formula  case  functional  remark  result
monoclinic hafnium dioxide  S on the O site, at the O site with 3 Hf neighbors (average distance 2.08 Å), spin moment 1 μB in the +3 charge state and 0 μB in the +2 charge state  HISS  it has rearranged away from the named sites; one charge is never the lowest (negative U); this method missed its lab check  charge-state transition level (+3/+2) referenced to the VBM 1.31 eV; charge-state transition level (+3/+2) under the CBM 5.27 eV
4H-carborundum  Al on the C site, Wyckoff 2b site, 4-fold coordinated by Si, mean neighbour distance 1.88 Å  DD-RSH-CAM  this method missed its lab check  charge-state transition level (+4/+3) referenced to the VBM 0.50 eV; charge-state transition level (+4/+3) under the CBM 2.84 eV